HSE06 gives interstitial silver in stibnite S3Sb2 (remark: a lower state may be missing; less sure for a partly filled d or f shell; this method missed its lab check) a transition level above valence band (+3/+1) of 0.35 eV, a transition level below conduction band (+3/+1) of 1.48 eV, a transition level above valence band (+1/-1) of 1.40 eV and a transition level below conduction band (+1/-1) of 0.44 eV. r²SCAN + T-matrix and Boltzmann transport gives chromium on a lattice site in diamond-cubic Ge (Fd-3m) (neutral, 2 unpaired electrons, 1e20 defects/cm³) (remark: this method missed its lab check; leaves out scattering by the defect's spin or reorientation) a mean phonon-defect scattering rate from the force-constant change alone (0.5 THz) of 0.066 ns⁻¹, a mean phonon-defect scattering rate from the force-constant change alone (1 THz) of 1.2 ns⁻¹, a mean phonon-defect scattering rate from the force-constant change alone (1.5 THz) of 11 ns⁻¹, a mean phonon-defect scattering rate from the force-constant change alone (2 THz) of 99 ns⁻¹, a mean phonon-defect scattering rate from the force-constant change alone (3 THz) of 61 ns⁻¹ and a mean phonon-defect scattering rate from the force-constant change alone (4 THz) of 12 ns⁻¹. r²SCAN+rVV10 gives octafluorocyclobutane adsorbed on bare monoclinic HfO2(001) (coverage 0.95 per nm², intact) (remark: the surface is metastable, as it has a lower form; a bond of the surface opens) a deformation energy of the surface of 0.21 eV, a deformation energy of the adsorbate of 0.12 eV, an interaction energy of the deformed adsorbate and surface of -1.21 eV and a nonlocal dispersion term of the adsorption energy of -0.43 eV. harmonic transition-state theory on rev-vdW-DF2 gives the reaction Mo((CH3)3CN)2Cl2* → Mo((CH3)3CN)2Cl* + Cl* on Mo(110) precovered with 5.7 CH3 per nm² (1.75 nm² cell) (remark: this method missed its lab check on clean surfaces' barriers; the saddle has no imaginary mode on a rigid slab; may be too fast, as any rise to the separated fragments isn't counted) a log10 of the reaction probability per collision from the gas (300 °C, if the layer doesn't block it) of 0.0. RPBE + harmonic transition-state theory on rescaled r²SCAN geometries and vibrations predicts that interstitial iodine diffusion in Si2Ti (Cmcm) (at rest I takes a site of Si and pushes that atom out, in the fastest direction, along [001], under 1 bar of I2, as if the solution stayed dilute and no compound formed) (remark: not checked against measurements; the lowest interstitial has a host atom off its site, which may take a high barrier to reach; the small cell strains the interstitial, raising its energy; the small cell strains the saddle, raising its energy; a lower path may have been missed; reaching this path from the most stable site may cost more) has a log10 of the permeability in atoms/(m s) (100 °C) of -126.8, a log10 of the permeability in atoms/(m s) (400 °C) of -62.8 and a log10 of the permeability in atoms/(m s) (800 °C) of -33.0. LAK on r²SCAN geometries gives a Zn atom (bonded to 4 O; 3.86 Å from the defect) at interstitial H (charge -1; as a hydroxyl; nearest metals Zn at 2.5 Å, Zn at 2.5 Å, Zn at 3.3 Å, Zn at 3.4 Å and Zn at 3.6 Å) in amorphous gallium-zinc oxide (1:5 Ga:Zn) (remark: such values missed their lab check; a learned potential made the glass; it may ionize in a larger cell; metals trap two of the electrons, and in HSE06 such forms are almost never as stable as charge +1) a quadrupole coupling C_Q of ⁶⁷Zn of 21.1 MHz. LAK on r²SCAN geometries gives a Zn atom (neighbours O at 1.94, 1.97 and 1.98 Å; H at 1.66 Å; nearest metal Zn at 2.86 Å; 1.66 Å from the defect) at an O vacancy holding one H (charge -1; as H on metal; the missing O was bonded to 2 In and 2 Zn; nearest metals Zn at 1.9 Å, In at 2.1 Å, Zn at 2.4 Å, In at 2.5 Å and Zn at 2.9 Å) in amorphous indium-zinc oxide (1:2 In:Zn) (remark: such values missed their lab check; a learned potential made the glass; it may ionize in a larger cell; metals trap two of the electrons, and in HSE06 such forms are almost never as stable as charge +1; includes a lasting rearrangement of the glass) a quadrupole coupling C_Q of ⁶⁷Zn of -12.4 MHz and a field-gradient asymmetry η of 0.72. r²SCAN+rVV10 on rescaled r²SCAN geometries predicts that interstitial phosphorus in Al2Au (Fm-3m) (P takes a site of Au and pushes that atom out, under 1 bar of P2, if no compound forms) (remark: not checked against measurements; the lowest interstitial has a host atom off its site, which may take a high barrier to reach; in the undisturbed crystal it would dissolve less, bind to vacancies more strongly and perhaps move faster) has a log10 of the solubility in P atoms per host atom (100 °C) of -11.2, a log10 of the solubility in P atoms per host atom (400 °C) of -7.9 and a log10 of the solubility in P atoms per host atom (800 °C) of -6.3. r²SCAN+rVV10 gives the band of the bend of OH bonded to two Al (mixed with the Al-O stretch of O bonded to two Al and Zn; the 3rd highest in wavenumber of 4 such; 4 modes per cell) at the reacting site after the step O-SiMe3* + ZnEt2 → O-ZnEt* + SiMe3Et (earlier: SiMe3(NMe2) binds at O-H and loses NMe2 as HNMe2) on hydroxylated α-Al2O3(0001) with a bridging OH density of 15.3 nm⁻² (1.4 nm² cell) (remark: the product may have lower forms; less sure, as it couples to atoms that were held) a share of the named motion in the band of 48 %. HSE06 gives tungsten substituting for aluminum in w-AlN (net spin 4 μB at charge -1 and 5 μB at charge -2) (remark: such energies were too low in their lab check) a vertical photoionization energy (electron release from charge -2) of 1.42 eV and a vertical emission energy if radiative (hole capture at charge -2) of 4.18 eV. r²SCAN+rVV10 gives a free-standing (0001) film of 7 cation layers cut from α (corundum, R-3c) Al2O3 (indexed on a 4.8 × 4.8 × 13.0 Å cell, 2×2 cell, bare, doped with 2 Ca for Al and 1 O vacancy per 78 Å² cell, dopants in the outermost cation layer) (remark: not checked against measurements) a solution energy (taking up rock-salt CaO and giving off corundum) of 0.487 eV per Ca and a change on doping in the vacuum-level step (face near the dopants minus far face) of 1.21 eV. LAK with a full core hole on r²SCAN geometries predicts that an O atom (neighbours Ga at 1.88 Å (which has 5 O), In at 2.06 Å (6 O), In at 2.17 Å (6 O); 3.12 Å from the defect) at an O vacancy (charge 0; the missing O was bonded to 3 Ga; nearest metals Ga at 1.5 Å, Ga at 1.5 Å, Ga at 2.4 Å, Ga at 3.0 Å and Ga at 3.0 Å) in amorphous indium-gallium oxide (1:2 In:Ga) (1 eV broadening, energy scale calibrated to ZnO's measured peak) (remark: such values missed their lab check; a learned potential made the glass) has an onset of the O K-edge absorption (where the cross-section reaches 0.25 Mb) of 531.36 eV, a centroid of the O K-edge absorption (over 528 to 548 eV) of 538.81 eV, a peak energy of the O K-edge absorption (1st of 5 peaks) of 532.6 eV, a peak energy of the O K-edge absorption (2nd of 5 peaks) of 534.4 eV, a peak energy of the O K-edge absorption (3rd of 5 peaks) of 537.0 eV and a peak energy of the O K-edge absorption (4th of 5 peaks) of 540.7 eV. transition-state theory on RPBE with PBEsol's prefactor predicts that an isolated Zr adatom on Pd(111) (remark: the same calculation in r2SCAN+rVV10 missed its lab check on barriers; the slab's magnetism may be an artefact; only a scale, as the barrier is under 3 kT) has a rate per path of hopping in the easiest direction (250 °C) of 3.2e+11 s⁻¹ and a rate per path of hopping in the easiest direction (400 °C) of 5.3e+11 s⁻¹. HSE06 gives gold substituting for aluminum in AlGa3P4 (P-43m) (an ordered alloy) an emission width at 300 K (hole capture at charge -2) of 0.25 eV. DD-r²SCAN predicts that antimony substituting for zinc in wurtzite OZn (P6_3mc) (net spin 0 μB at charge +3 and 1 μB at charge +2, in a metastable form at charge +3) (remark: one charge is never the lowest (negative U); such values missed their lab check) has a relaxation energy (charge +3, from the geometry of charge +2) of 1.16 eV, a Huang Rhys factor (charge +3, from the geometry of charge +2) of 29, an effective phonon energy (charge +3, along the +3/+2 configuration coordinate) of 36 meV and an effective phonon energy (charge +2, along the +3/+2 configuration coordinate) of 31 meV. r²SCAN predicts that a Ti atom (bonded to 1 C at 2.12 Å, 4 Al at 2.80 to 3.05 Å and 4 Ti at 2.90 to 2.93 Å; 2.1 Å from the defect's centre; 4.1 Å into the electrode from the electrode's outer plane) at a C vacancy (2.0 Å into the electrode from the electrode's outer plane) in a stack of Ti3AlC(001)/a-HfO2/Ti3AlC(001) stack (remark: one small model of the interface; the stack's own moments are left out) has a Bader charge of Ti (ground state) of 0.76 e. HSE06 gives a Si dangling bond (backed by three C) with added NH2 near the interface of nitrided SiO2 on the polar faces of 4H-SiC (0.7 Å into the 4H-SiC from interface 1, the Si face, (0001), of 4H-SiC against nitrided SiO2) (remark: one site in one model; a metastable level; a lower structure may be missing; the passivant also bonds to other atoms; its rebonding leaves an atom further out short of a bond; its depth differs with its charge; this method missed its lab check) a transition level above valence band of 4H-SiC (+2/+1) of 1.64 eV. PBEsol gives the band of the antisymmetric Si-C stretch of CH3 bonded to Si (mixed with the rock of CH3 bonded to Si; 2 modes per cell) at the reacting site after the step O-H* + SiMe3(NMe2) → O-SiMe3* + HNMe2 on TiN(111) terminated by a full O layer in the next N positions, with H bound to one O in three (0.9 nm² cell) (remark: an idealized termination; the product may have lower forms) a mean length of the stretching bonds of 1.865 Å. ωB97M-V/SMD//B3LYP-D4 gives the first intermediate in the aqueous cleavage of the Si-N bond of SiF3-NHCH3 (a cluster model of SiCN) by water (3 further explicit waters, in pure water, associative path; at this point: adduct) a Si-N Wiberg bond order (bond to the leaving group) of 0.78, an intrinsic atomic orbital charge on the central Si of 1.98 e, an intrinsic atomic orbital charge on the leaving N of -0.87 e and a Si-O Wiberg bond order (new bond) of 0.42. HSE06 predicts that an O vacancy near the interface of nitrided SiO2 on Si0.75Ge0.25(110) strained to Si (0.6 Å into the amorphous SiO2 from interface 1, at a site bonded to 2 Si) (remark: one site in one model) has a net spin moment (charge state 0) of 0.00 μB and a shortest distance across the vacancy, Si-Si (charge state 0) of 2.43 Å. PBEsol gives Zn4 cluster on Ir(111) (lowest form found, unreacted with the surface) (remark: the same calculation in r2SCAN+rVV10 missed its lab check; a larger cell may hold a lower, longer shape) a binding energy per atom against isolated adatoms (positive if bound) of 0.10 eV, an energy to detach one atom as an isolated adatom of 0.07 eV, an energy per atom relative to the bulk metal of -0.45 eV, a binding energy per atom against free atoms (positive if bound) of 2.04 eV and an energy to split into adsorbed clusters of 2 and 2 atoms of 0.36 eV. PBEsol on HSE06 geometries gives a Si dangling bond (backed by two N and one O) with B in place of the Si (charge 0; 4.0 Å into the amorphous Si4O5N2 from the interface; nearest its centre are B at 0.0 Å, O at 1.4 Å and N at 1.5 Å) in a stack of Si4O5N2-on-silicon system with (001) substrate orientation (remark: atoms' shifts narrowly missed their lab check; one small model of the interface) an initial-state O 1s binding-energy shift caused by the defect (one atom 1.4 Å from the defect's centre) of 0.03 eV, an initial-state N 1s binding-energy shift caused by the defect (one atom 1.5 Å from the defect's centre, the lower in value of 2 sorts there) of 0.04 eV, an initial-state N 1s binding-energy shift caused by the defect (one atom 1.5 Å from the defect's centre, the higher in value of 2 sorts there) of 0.14 eV, an initial-state Si 2p binding-energy shift caused by the defect (one atom 2.2 Å from the defect's centre) of -0.05 eV, an initial-state Si 2p binding-energy shift caused by the defect (one atom 2.9 Å from the defect's centre) of 0.19 eV and an initial-state Si 2p binding-energy shift caused by the defect (one atom 3.0 Å from the defect's centre) of 0.02 eV. HSE06 on r²SCAN geometries predicts that an O atom (bonded to 3 Ga; 3.06 Å from the defect) at an O vacancy (charge +2; the missing O was bonded to 1 In and 2 Ga; nearest metals Ga at 1.9 Å, In at 2.2 Å, Ga at 2.3 Å, Ga at 3.2 Å and Ga at 3.3 Å) in amorphous indium-gallium oxide (1:5 In:Ga) (remark: such values missed their lab check; a learned potential made the glass) has a quadrupole coupling C_Q of ¹⁷O of 5.67 MHz. HSE06 gives the dangling orbital on indium coordinated by two As and one O in the vicinity of the interface that HfO2 forms with the In-terminated (001) surface of InAs (0.3 Å into the InAs from interface 1, the upper cation-terminated (001) face of InAs against HfO2, total charge 0, reaction: In• + NH3 → In-NH2 + H) (remark: one path at one site in one model; the released atom ends up bonded, not free; not checked against measurements) an energy of the transition state relative to the neutral dangling bond alone and NH3 in the gas of 2.08 eV and an energy of the final state relative to the neutral dangling bond alone and NH3 in the gas of 1.16 eV.